DFT results

Crystal  Space group  Method  Remark  Highest phonon wavenumber at q = 0 (without LO–TO splitting) [1/cm]
Ga<sub>4</sub>AlP<sub>5</sub>  Imm2  PET-MAD-S 1.6 (machine-learned potential)  without LO-TO splitting  434
Ag<sub>2</sub>CuSn  Pmn2<sub>1</sub>  MACE-MPA-0 (machine-learned potential)  without LO-TO splitting  150
Th<sub>2</sub>Al  I4/mcm  PBEsol  without LO-TO splitting  286
TiW<sub>3</sub>Al<sub>2</sub>C<sub>2</sub>  P3m1  PET-OMat-S (machine-learned potential)  without LO-TO splitting  660
SnSiS<sub>2</sub>Se<sub>2</sub>  Pm  PET-OMat-S+D3(BJ) (machine-learned potential)  without LO-TO splitting  424
NbWCr2N2  P4mm  MACE-MPA-0 (machine-learned potential)  without LO-TO splitting  531
Ga<sub>3</sub>Al<sub>2</sub>P<sub>3</sub>As<sub>2</sub>  R3m  LDA  without LO-TO splitting  450
SnSi<sub>5</sub>  P3m1  PET-OMAD-S (machine-learned potential)  without LO-TO splitting  474
In<sub>2</sub>CTe  R3m  PBEsol  without LO-TO splitting  501
GaAl<sub>4</sub>As<sub>5</sub>  Imm2  PET-OMat-S+D3(BJ) (machine-learned potential)  without LO-TO splitting  370
YVAs<sub>4</sub>  Pmn2<sub>1</sub>  PET-OMat-S (machine-learned potential)  without LO-TO splitting  257
HgZnS<sub>2</sub>  P3m1  PBEsol  without LO-TO splitting  326
PbCdSSe  R3m  PBE  without LO-TO splitting  192
FeCo<sub>2</sub>Pt<sub>3</sub>  C2/m  PET-OMat-S (machine-learned potential)  without LO-TO splitting  228
In<sub>2</sub>GaTe<sub>3</sub>  Immm  PBE  without LO-TO splitting  107
Sc<sub>5</sub>InN<sub>6</sub>  Cmmm  PBE  without LO-TO splitting  568